With HSE06 on r2SCAN geometries (VASP), we obtain for Sn on Si's site at the intrinsic stacking fault on (111) in Si (Fd-3m) (charge 0) (remark: not checked against measurements) a segregation energy at the site closest to the fault plane (negative = bound) of -0.065 eV.